compound & symmetry & system & method & remark & result \\
\hline
Mn2CoGe & F-43m & +3% shear strain between [110] and [001] & LDA & doubtful & D(E) averaged from about 0.2 eV below to about 0.2 eV above E$_F$ 1.036 states/eV per atom; average electron speed at the Fermi level 1.137 10⁵ m/s; electron spin polarization in an energy window around E$_F$ 75.26 %; max. atomic spin moment m$_s$ 2.920 μ_B \\
Ti2SiC & P4/mmm & -0.5% uniaxial strain along [100] & AM05 & - & D(E) averaged from about 0.2 eV below to about 0.2 eV above E$_F$ 0.219 states/eV per atom; average electron speed at the Fermi level 3.334 10⁵ m/s \\
rhombohedral CoSrF$_6$ & R$\bar{3}$m & - & PBEsol & - & D(E) averaged from about 0.2 eV below to about 0.2 eV above E$_F$ 0.773 states/eV per atom; electron spin polarization in an energy window around E$_F$ -99.97 %; max. atomic spin moment m$_s$ 0.734 μ_B \\
tetragonal Ru$_2$VZr & P4/mmm & - & r2SCAN & - & D(E) averaged from about 0.2 eV below to about 0.2 eV above E$_F$ 0.917 states/eV per atom; average electron speed at the Fermi level 3.403 10⁵ m/s; electron spin polarization in an energy window around E$_F$ 72.90 %; max. atomic spin moment m$_s$ 1.319 μ_B \\
YMnPb & P63/mmc & - & PBEsol+SOC & - & D(E) averaged from about 0.2 eV below to about 0.2 eV above E$_F$ 1.192 states/eV per atom; max. atomic spin moment m$_s$ 3.551 μ_B; maximum absolute m$_{orb}$ over all atomic sites 0.059 μ_B \\
hexagonal Zr$_2$N$_2$Te & P6$_3$/mmc & - & PBEsol & - & D(E) averaged from about 0.2 eV below to about 0.2 eV above E$_F$ 0.121 states/eV per atom \\
monoclinic RhNb & P2/m & under an applied pressure of 3 GPa & HSE06 & - & D(E) averaged from about 0.2 eV below to about 0.2 eV above E$_F$ 0.766 states/eV per atom \\
rhombohedral AuLaGe$_2$ & R$\bar{3}$m & - & r2SCAN & - & D(E) averaged from about 0.2 eV below to about 0.2 eV above E$_F$ 0.212 states/eV per atom; average electron speed at the Fermi level 5.799 10⁵ m/s; product of resistivity and electron mean free path, averaged over directions 34.33 10⁻¹⁶ Ω m²; (ρλ)_ab 31.16 10⁻¹⁶ Ω m²; ρ × λ parallel to the c axis 43.10 10⁻¹⁶ Ω m² \\